Computed values

At the r²SCAN+rVV10 level, the (012) surface of K2PbSnBr2Cl4 (space group P21/c) shows a γ_surf of 0.2 J/m^2.